Computed values

Within r2SCAN ΔSCF on r2SCAN+rVV10 geometries, a surface Hf atom (bonded to 6 O, and to C of the adsorbate; 0.8 Å below the adsorbate-free surface's top heavy atom) beside intact adsorbed GaMe3 on clean m-HfO2(-111) (coverage 0.76 per nm²) (remark: its lab check passed, but had no case like this; less sure for a transition metal in a compound) is found to have a Hf 4f7/2 relative binding energy (substrate line set to zero) of 0.07 eV, an initial-state contribution to the substrate-referenced hafnium 4f7/2 binding-energy shift of 0.06 eV and a final-state component of the Hf 4f7/2 CLS (referenced to the substrate line) of 0.01 eV.